DFT results

## diamond cubic Si, lattice vacancy adjacent to interstitial Li, charge +1, spin 1, about C3v symmetry, nucleus: Si with 4 Si at 2.35 to 2.36 Å, 5.78 Å from the atom with the most spin, mean of 6 alike
HSE results
remark: the isotropic part lacks core polarization
eigenvalue of A(²⁹Si) closest to zero: -2.34 MHz
²⁹Si hyperfine parameter A_2 (principal values ordered by magnitude): -2.47 MHz
silicon-29 hyperfine interaction along the principal axis of strongest coupling: -5.54 MHz

## 4H-SiC in P63mc, Au on Si's site, 4H polytype, charge -2, spin 1/2, on the hexagonal site of Si, about Cs symmetry, nucleus: Si with 4 C at 1.80 to 1.91 Å, 3.07 Å from the atom with the most spin, mean of 2 alike
HSE results
remark: the isotropic part lacks core polarization
eigenvalue of A(²⁹Si) closest to zero: -12.2 MHz
²⁹Si hyperfine parameter A_2 (principal values ordered by magnitude): -12.3 MHz
silicon-29 hyperfine interaction along the principal axis of strongest coupling: -14.1 MHz

## rutile GeO2 in P42/mnm, As on Ge's site next to Si on Ge's site, charge 0, spin 1/2, about C2v symmetry, nucleus: Si with 6 O at 1.78 to 1.86 Å, part of the defect, 2.86 Å from the atom with the most spin
HSE results
remark: this charge is never the stable one; the isotropic part lacks core polarization
eigenvalue of A(²⁹Si) closest to zero: -17.3 MHz
²⁹Si hyperfine parameter A_2 (principal values ordered by magnitude): -17.8 MHz
silicon-29 hyperfine interaction along the principal axis of strongest coupling: -18.3 MHz

## zinc-blende SiGe in F-43m, B on Si's site next to interstitial F, an ordered alloy, charge -1, spin 1/2, about C3v symmetry, nucleus: Si with 4 Ge at 2.36 to 2.40 Å, 2.36 Å from the atom with the most spin, mean of 3 alike
HSE results
remark: this charge is never the stable one; probably depends on the cell's size; the isotropic part lacks core polarization
eigenvalue of A(²⁹Si) closest to zero: -69.3 MHz
²⁹Si hyperfine parameter A_2 (principal values ordered by magnitude): -69.6 MHz
silicon-29 hyperfine interaction along the principal axis of strongest coupling: -76.4 MHz

## zircon-type ZrSiO₄, O vacancy adjacent to the O vacancy, charge +1, spin 1/2, about C2v symmetry, nucleus: Si with 4 O at 1.63 to 1.65 Å, 5.47 Å from the atom with the most spin, mean of 2 alike
HSE results
remark: the isotropic part lacks core polarization
eigenvalue of A(²⁹Si) closest to zero: -10.8 MHz
²⁹Si hyperfine parameter A_2 (principal values ordered by magnitude): -10.9 MHz
silicon-29 hyperfine interaction along the principal axis of strongest coupling: -12.2 MHz

## alpha-quartz SiO₂ in P3₂21, Zr on the Si site adjacent to interstitial F, charge 0, spin 1/2, about C1 symmetry, nucleus: Si with 4 O at 1.61 Å, 3.32 Å from the atom with the most spin
HSE results
remark: the isotropic part lacks core polarization
eigenvalue of A(²⁹Si) closest to zero: 1.39 MHz
²⁹Si hyperfine parameter A_2 (principal values ordered by magnitude): 2.37 MHz
silicon-29 hyperfine interaction along the principal axis of strongest coupling: 2.48 MHz

## HfSiO4 in I41/amd, F on O's site next to a vacancy of O, charge -2, spin 1/2, about Cs symmetry, nucleus: Si with 4 O at 1.64 to 1.70 Å, 2.74 Å from the atom with the most spin
HSE results
remark: the isotropic part lacks core polarization
eigenvalue of A(²⁹Si) closest to zero: 6.09 MHz
²⁹Si hyperfine parameter A_2 (principal values ordered by magnitude): 6.66 MHz
silicon-29 hyperfine interaction along the principal axis of strongest coupling: 8.62 MHz

## beta-Si₃N₄ in P6₃/m, Hf on the Si site adjacent to P on the Si site, charge 0, spin 1/2, about C1 symmetry, nucleus: Si with 4 N at 1.66 to 1.74 Å, 3.05 Å from the atom with the most spin
HSE results
remark: this charge is never the stable one; the isotropic part lacks core polarization
eigenvalue of A(²⁹Si) closest to zero: -38.7 MHz
²⁹Si hyperfine parameter A_2 (principal values ordered by magnitude): -38.8 MHz
silicon-29 hyperfine interaction along the principal axis of strongest coupling: -45.5 MHz